When NaCdSb [Pnma] is calculated with r²SCAN+rVV10, the hydrostatic pressure coefficient of the energy gap is -34.8 meV/GPa, the calculated band gap volume deformation potential is 1.30 eV, the calculated direct-gap volume deformation potential aV is 1.30 eV and the bulk modulus is 37.2 GPa.

We ran r2SCAN on orthorhombic Sr2NbO3N [Cmcm, orthorhombic] and found that its hydrostatic pressure coefficient of the energy gap is -3.4 meV/GPa, its calculated band gap volume deformation potential is 0.45 eV, its calculated direct-gap volume deformation potential aV is 0.47 eV and its bulk modulus is 133 GPa.